DFT results

gas-phase dissociative electron attachment e⁻ + ZnMe(CH2SiMe3) → ZnMe + CH2SiMe3⁻; B2GP-PLYP-D3(BJ)//ωB97X-D3(BJ) (remark: not checked against measurements); thermodynamic energy threshold E_thr at 0 K 2.38 eV
sulfur at the Σ19 (331)[11̄0] symmetric tilt grain boundary in face-centered cubic copper, substituting for Cu 1.8 Å from the boundary plane, one solute atom per 1.11 nm²; r2SCAN (remark: this method missed its lab check); solute segregation energy, referenced to a substitutional site in bulk Cu (negative values favour segregation) -0.44 eV
bare RuAl(110), F atom (bonded to Al and Ru of the surface; one of 2 alike) of reacted NF3 (split into N (on Al and Ru) and 3 × F (on Al and Ru)), coverage 1.00 per nm²; r²SCAN+rVV10 (remark: other products may be lower); F(adsorbate)-Al(surface) bond distance 1.75 Å; F(adsorbate)-Ru(surface) bond distance 2.37 Å; height above the topmost non-hydrogen atom of the adsorbate-free surface 1.5 Å
gas-phase dissociation InH(NMe2)⁻ → In(NMe2)⁻ + H; ωB97M-V//ωB97X-D3(BJ) (remark: not checked against measurements); 0 K dissociation energy 2.66 eV
the gas-phase dissociation V(O)Me → VMe + O; r²SCAN-D4//ωB97X-D3(BJ) (remark: not checked against measurements); D_0 6.58 eV
bare C54-TiSi2(001), reaction RuCpEt(CO)2 → Ru(C5H5)(CO)2* + Et* (RuCpEt(CO)2 = dicarbonyl(cyclopentadienyl)(ethyl)ruthenium), 1.57 nm² cell, gas at 10 Pa; transition-state theory on r²SCAN+rVV10 (remark: this method missed its lab check on sticking probabilities; a higher saddle may lie on the way; includes a rearrangement of the surface; other bonds change too; the adsorbed molecule has a nearly broken bond; the slab has a lower form; with estimated vibrations); common logarithm of the net per-site reaction rate in s⁻¹ at 150 °C, competition from other reactions ignored -3.6; common logarithm of the net per-site reaction rate in s⁻¹ at 250 °C, competition from other reactions ignored -0.5; common logarithm of the net per-site reaction rate in s⁻¹ at 350 °C, competition from other reactions ignored 1.6; common logarithm of the net per-site reaction rate in s⁻¹ at 450 °C, competition from other reactions ignored 3.0
displacement of 3 H₂O from aqueous [Y(H₂O)₈]³⁺ by one C₃H₂O₄²⁻ ion to form [Y(C₃H₂O₄)(H₂O)₅]⁺, ligand, in any protonation state: malonate; r²SCAN-D4/SMD//B3LYP-D4 with 12 explicit outer waters (remark: the same calculation in ωB97M-V/SMD missed its lab check; the method's mean absolute error on like measurements is 1.9 log units); lg K for complex formation at 25 °C 8.9
the gas-phase dissociative ionization e⁻ + CF3CH2CF3 → CF3CH2CF2⁺ + F + 2 e⁻, parent molecule: 1,1,1,3,3,3-hexafluoropropane; CCSD(T)//ωB97X-D3(BJ); thermodynamic energy threshold E_thr at 0 K 13.67 eV